Computed values

## C4Cl3CoO4Pb (space group R3)
LDA+U results
m_e*: 3.13 m0

## C2H8N4O3 (space group P21/c, monoclinic), pressurized to 1.5 GPa
optB86b-vdW results
remark: doubtful
m_e*: 2.26 m0

## α-AgSbS2 (space group C2/c, monoclinic)
PBEsol results
m_e*: 0.44 m0

## Ga2BaTe4 (space group Cccm, orthorhombic)
r2SCAN results
m_e*: 0.27 m0

## Be2GeSiAs4 (space group I-4, tetragonal)
PBEsol results
m_e*: 0.30 m0

## YGeNO2 (space group I212121), on the lattice of YTiNO2
r2SCAN results
m_e*: 0.38 m0

## Se (space group C2/c, monoclinic)
PBEsol+D3 results
m_e*: 0.23 m0

## In2O6BrCl (space group R3m, rhombohedral)
r2SCAN results
m_e*: 0.73 m0

## ZnMg5STe5 (space group P3m1, trigonal)
HSE06 results
m_e*: 0.20 m0

## PNbO4 (space group C2/c, monoclinic)
LDA results
m_e*: 0.85 m0

## AuCuBi2O2Se2 (space group P-4m2)
TASK results
m_e*: 0.22 m0

## InLaBi2O6 (space group R3, rhombohedral)
r2SCAN results
m_e*: 0.96 m0

## MgGeN2 (space group R-3m, rhombohedral)
HSE06 results
m_e*: 0.39 m0

## CdTe (space group P42/mnm, tetragonal), shear strain of +1.12% between the [001] and [110] directions
HSE06 results
m_e*: 0.11 m0
measured: unstrained CdTe (zincblende, F-43m): electron mass 0.1 m_e

## PbZrSn2O6 (space group P4mm, tetragonal)
r2SCAN results
m_e*: 0.36 m0

## Si (space group C2/m), +3.6% biaxial strain in the (010) plane, other dimensions held
HSE06 results
m_e*: 0.28 m0
measured: unstrained Si (phase not stated): electron mass 0.19 m_e (light electrons (smaller of two masses))

## paraelectric thiourea (CH4N2S), pressurized to 4 GPa
r2SCAN+D3(BJ) results
m_e*: 1.23 m0

## BiBa2I (space group R-3m, rhombohedral)
SCAN+rVV10 results
m_e*: 0.37 m0

## Bi4Mg4Na2KCs (space group I4mm, tetragonal)
r2SCAN results
m_e*: 0.09 m0

## tetragonal perovskite HfSrO3, +0.75% uniaxial deformation along [110]
GLLB-SC results
m_e*: 0.68 m0

## MgCaPH (space group R-3m, rhombohedral), (0001) plane strained biaxially by -1%
TPSS results
m_e*: 0.52 m0

## CF4 (space group Cmc21, orthorhombic), pressurized to 2 GPa
PBEsol+D3 results
m_e*: 1.57 m0

## C4H10Cl2N10Zn (space group C2/c, monoclinic), (001) plane strained biaxially by +2.4%
HSE06+D3 results
remark: doubtful: two programs disagree under rVV10
m_e*: 7.82 m0

## montroydite (HgO) (space group Pnma, orthorhombic), -1.5% uniaxial deformation along [100]
PBEsol+D3(BJ) results
remark: doubtful: it relaxed to a cell whose proportions differ from the given one's by over 8%
m_e*: 0.58 m0